Calculated properties

According to r2SCAN, NaAgO (I4/mmm) has a hole effective mass (harmonic mean over directions) of 3.500 m_0.
According to PBE, CdInAlO$_4$ (R3m, No. 160) (shear strain of +6.75% between the [11-20] and [0001] directions) (remark: doubtful) has a hole effective mass (harmonic mean over directions) of 2.668 m_0.
At the PBEsol level, HfZrSi$_2$O$_8$ (Amm2, No. 38) shows a hole effective mass (harmonic mean over directions) of 1.411 m_0.
At the r2SCAN level, HfZrTi$_2$O$_8$ (Cmm2, No. 35) (uniaxially strained by -0.5% along [100]) shows a hole effective mass (harmonic mean over directions) of 2.283 m_0, an elastic strain energy of 0.363 meV/atom and a uniaxial stress (tension positive) of -2.033 GPa.
At the SCAN level, CaCO$_3$ (Pnma, No. 62) (+2.4% equibiaxial strain in (001)) (remark: doubtful) shows a hole effective mass (harmonic mean over directions) of 2.806 m_0.
At the PBE level, an isolated sheet of BiSbSe$_3$ shows a hole effective mass (harmonic mean over directions) of 0.465 m_0.
At the PBEsol level, ZrSi$_2$GeO$_8$ (P-1, No. 2) shows a hole effective mass (harmonic mean over directions) of 1.607 m_0, a G$_{VRH}$ of 138.4 GPa, an isotropic Young's modulus in the Voigt–Reuss–Hill (VRH) scheme of 350.1 GPa, a Hill-averaged Poisson ratio of 0.265 and a polycrystalline P-wave velocity of 9.171 km s⁻¹.
According to PBE, matlockite-type BaFI (P4/nmm) (-0.75% uniaxial strain along [110]) (remark: doubtful) has a hole effective mass (harmonic mean over directions) of 1.007 m_0.